{"compound": "Rb3TcO4", "space_group": "I-42m", "system": "-2% axial strain in the [100] direction", "method": "r²SCAN", "energy relative to the unstrained cell [meV/atom]": 1.338, "uniaxial stress, positive in tension [GPa]": -0.984}
{"compound": "La2Cu2PbSn", "space_group": "P-6m2", "system": "+1.6% biaxial strain in (0001), no Poisson relaxation", "method": "PET-OMAD-S (machine-learned potential)", "energy relative to the unstrained cell [meV/atom]": 6.743, "mean in-plane stress, positive in tension [GPa]": 2.731}
{"compound": "AgNi2IO6", "space_group": "R3", "system": "under biaxial strain of -2% in the (0001) plane", "method": "PET-OMat-S (machine-learned potential)", "remark": "not the ground state", "energy relative to the unstrained cell [meV/atom]": 7.302, "mean in-plane stress, positive in tension [GPa]": -4.965}
{"compound": "ZrSeS", "space_group": "P-4m2", "system": "uniaxially strained by +1% along [100], zero transverse strain", "method": "r²SCAN", "energy relative to the unstrained cell [meV/atom]": 0.577, "uniaxial stress, positive in tension [GPa]": 0.819}
{"compound": "La3Y3P2As4", "space_group": "C2", "system": "-1.5% uniaxial strain along [010]", "method": "SevenNet-0 (machine-learned potential)", "energy relative to the unstrained cell [meV/atom]": 1.398, "uniaxial stress, positive in tension [GPa]": -1.113}
{"compound": "Tl2PdF3Br", "space_group": "Amm2", "system": "+2.25% shear deformation between [001] and [100]", "method": "r²SCAN", "energy relative to the unstrained cell [meV/atom]": 0.270, "shear stress [GPa]": 0.167}
{"compound": "LaMnSiN", "space_group": "P4/nmm", "system": "-3.6% axial strain in the [001] direction", "method": "BEEF-vdW", "energy relative to the unstrained cell [meV/atom]": 13.76, "uniaxial stress, positive in tension [GPa]": -7.687}
{"compound": "ordered NiGe0.5Si0.5", "space_group": "P2_1/m", "system": "under biaxial strain of -1% in the (001) plane", "method": "PET-OMAD-S (machine-learned potential)", "energy relative to the unstrained cell [meV/atom]": 1.892, "mean in-plane stress, positive in tension [GPa]": -2.470}
{"compound": "CoIn8", "space_group": "P-62m", "system": "-1.5% biaxial strain in the (0001) plane", "method": "PET-OMat-S (machine-learned potential)", "energy relative to the unstrained cell [meV/atom]": 1.527, "mean in-plane stress, positive in tension [GPa]": -0.751}
{"compound": "M-Nb2O5", "space_group": "I4/mmm", "system": "+2% axial strain in the [110] direction", "method": "CHGNet 0.3.0 (machine-learned potential)", "energy relative to the unstrained cell [meV/atom]": 3.795, "uniaxial stress, positive in tension [GPa]": 3.967}
{"compound": "FeNb2S6", "space_group": "Cm", "system": "+0.8% axial strain in the [010] direction", "method": "rVV10", "energy relative to the unstrained cell [meV/atom]": 0.488, "uniaxial stress, positive in tension [GPa]": 1.037}
{"compound": "Cd2Mg4S5Se", "space_group": "P3m1", "system": "+1.5% shear deformation between [11-20] and [0001]", "method": "PET-MAD-S 1.6 (machine-learned potential)", "energy relative to the unstrained cell [meV/atom]": 0.340, "shear stress [GPa]": 0.270}
{"compound": "RbCaH3", "space_group": "Pm-3m", "system": "+2.4% biaxial strain in (001), no Poisson relaxation", "method": "PBEsol+D3(BJ)", "energy relative to the unstrained cell [meV/atom]": 4.232, "mean in-plane stress, positive in tension [GPa]": 1.544}
{"compound": "β1-Ni3Si", "system": "under biaxial strain of +2% in the (110) plane", "method": "GFN1-xTB (tight binding)", "energy relative to the unstrained cell [meV/atom]": 3.394, "mean in-plane stress, positive in tension [GPa]": 1.417}
{"compound": "Fe10CoPd", "space_group": "C2/m", "system": "-1% axial strain in the [010] direction", "method": "EAM (force field)", "energy relative to the unstrained cell [meV/atom]": 0.422, "uniaxial stress, positive in tension [GPa]": -1.123}
{"compound": "C12H8AuN5O3", "space_group": "C2", "system": "under biaxial strain of -1.5% in the (001) plane", "method": "r²SCAN+D4+SOC", "energy relative to the unstrained cell [meV/atom]": 0.725, "mean in-plane stress, positive in tension [GPa]": -0.529}